{"formula": "NbHf2Ge2", "sg": "P4/mbm, #127", "xc": "PET-OMat-S (machine-learned potential)", "frequency of the lowest Γ-point optical mode (negative values denote imaginary frequencies) [cm^-1]": 70.55}
{"formula": "Zr3C", "sg": "P6_322, #182", "xc": "SevenNet-0 (machine-learned potential)", "frequency of the lowest Γ-point optical mode (negative values denote imaginary frequencies) [cm^-1]": 78.29}
{"formula": "NbNa2CsSe4", "sg": "I-42m, #121", "xc": "PBEsol", "frequency of the lowest Γ-point optical mode (negative values denote imaginary frequencies) [cm^-1]": 35.08}
{"formula": "V2CTe", "sg": "P6_3/mmc, #194", "xc": "HSE12s", "frequency of the lowest Γ-point optical mode (negative values denote imaginary frequencies) [cm^-1]": 69.96}
{"formula": "Cd3Pt4Mn", "sg": "Pmmm, #47", "xc": "PBEsol", "frequency of the lowest Γ-point optical mode (negative values denote imaginary frequencies) [cm^-1]": 62.09}
{"formula": "BaLa2Hg4", "sg": "Immm", "xc": "SevenNet-l3i5 (machine-learned potential)", "frequency of the lowest Γ-point optical mode (negative values denote imaginary frequencies) [cm^-1]": 21.64}
{"formula": "IrNi3Au6Al2", "sg": "P3m1", "xc": "PET-OMat-S (machine-learned potential)", "frequency of the lowest Γ-point optical mode (negative values denote imaginary frequencies) [cm^-1]": 30.57}
{"formula": "TiTa4Cr5", "sg": "P4/mmm", "xc": "PBEsol", "frequency of the lowest Γ-point optical mode (negative values denote imaginary frequencies) [cm^-1]": 37.73}
{"formula": "USi3", "sg": "Pm-3m", "case": "+0.5% biaxial strain in the (001) plane", "xc": "PET-OMat-S (machine-learned potential)", "frequency of the lowest Γ-point optical mode (negative values denote imaginary frequencies) [cm^-1]": 149.7}
{"formula": "Al9Tl3N2", "sg": "P-3m1", "xc": "SevenNet-l3i5 (machine-learned potential)", "frequency of the lowest Γ-point optical mode (negative values denote imaginary frequencies) [cm^-1]": -171.4}
{"formula": "C6H8N2", "sg": "P2_1/c, #14", "case": "at p = 3 GPa", "xc": "rVV10", "frequency of the lowest Γ-point optical mode (negative values denote imaginary frequencies) [cm^-1]": 89.20}
{"formula": "In4AuNiLa12", "sg": "P-62m, #189", "xc": "PET-OMat-S (machine-learned potential)", "frequency of the lowest Γ-point optical mode (negative values denote imaginary frequencies) [cm^-1]": -36.63}